At the ωB97M-V//ωB97X-D3(BJ) level, the gas-phase protolysis HfCl3F + HCl → HfCl4 + HF (remark: this method missed its lab check on transition metals' reaction enthalpies) shows a ΔH_rxn at 298 K of 25.4 kJ/mol, a reaction Gibbs free energy (T = 100 °C, p = 1 bar) of 31.2 kJ/mol, a reaction Gibbs free energy (T = 200 °C, p = 1 bar) of 33.0 kJ/mol, a reaction Gibbs free energy (T = 300 °C, p = 1 bar) of 34.8 kJ/mol and a reaction Gibbs free energy (T = 400 °C, p = 1 bar) of 36.6 kJ/mol. According to PBEsol + harmonic transition-state theory on rescaled r2SCAN geometries and vibrations, diffusion of interstitial fluorine in MoC (molybdenum monocarbide) [P-6m2, no. 187] (fluorine substitutes for and ejects a lattice carbon atom during migration, along [001], where diffusion is fastest, exposed to F2 gas at 1 bar, hypothetical dilute solid solution with no compound formed) (remark: not checked against measurements) has a log10 P (permeability in atoms/m/s, T = 100 °C) of -48.5, a log10 P (permeability in atoms/m/s, T = 400 °C) of -18.8 and a log10 P (permeability in atoms/m/s, T = 800 °C) of -4.9. According to ωB97M-V/SMD//B3LYP-D4, the aqueous oxidation of the Si-Si bond of Si(OH)3-SiH2CH3 (a cluster model of carbon-doped silicon) by peracetic acid (3 further explicit waters, etchant at 1 mol/L, multistep oxidation) (remark: this method missed its lab check) has an overall free-energy barrier ΔG‡ (25 °C, largest climb from the reactants or any earlier minimum) of 73.8 kJ/mol, a log10 of the per-bond transition state theory rate in s⁻¹ at 25 °C in 1 M etchant of -0.1 and a log k_2 (Eyring, per bond, k_2 in M⁻¹ s⁻¹, 25 °C, infinite dilution) of -0.1. At the DFT-PBEsol level, the band of the Si-Si stretch of SiH3 bonded to Si (mixed with the motion of the slab's own bonds; 2 modes per cell) at the reacting site after the step Si2H6(g) → SiH3* + SiH3* (at the two atoms of one dimer (bare Si and bare Si)) on otherwise hydrogen-passivated Si0.75Ge0.25(001)-2×1 surface (cell area 2.4 nm²) (remark: the product may have lower forms) shows an avg. bond length (stretching bonds) of 2.338 Å. According to DFT-r2SCAN, a nearest-neighbor Al(Y)–Zr(Y) pair in bixbyite yttrium oxide (charge +1, on the Y site with 6 O at 2.28 Å and the Y site with 6 O at 2.25 to 2.33 Å, atom: Al with 4 O at 1.81 to 1.91 Å, part of the defect) has a QTAIM atomic charge of Al in the ground state of 2.47 e. At the r2SCAN+rVV10 level, the reaction Si-F + H2S → Si-SH + HF of one molecule with one Si-F bond in Si36F8O68 model of FSG (SiOF) containing 7 atom % F (one typical 1.58 Å bond, first coordination shell of the target Si: 1 × F at 1.58 Å and 3 × O at 1.60, 1.60, 1.62 Å, leaving F 1-fold coordinated by Si) (remark: not checked against measurements; the glass is a bond-switching model) shows an energy of the molecular precursor state relative to the gas-phase molecule plus the empty glass of -0.49 eV. According to RPBE ΔSCF on r2SCAN+rVV10 geometries, an As atom (bonded to 3 H, and to Co of the surface) of intact adsorbed AsH3 on pristine Co(0001) (coverage 1.19 × 10¹⁴ cm⁻²) (remark: not checked against measurements; at best metastable, as a reacted form is lower) has a work-function-corrected As 3d5/2 binding energy shift vs. As with 3 bonded H neighbours in AsH3 vapour (Φ of the adsorbate-free surface added) of -1.70 eV. At the CCSD(T) with measured sublimation enthalpies level, the reaction Pt(CH3)2(cod)(g) + 10 O2(g) → Pt(s) + 10 CO2(g) + 9 H2(g) (cod: 1,5-cyclooctadiene) shows a reaction enthalpy at 298 K of -41.76 eV.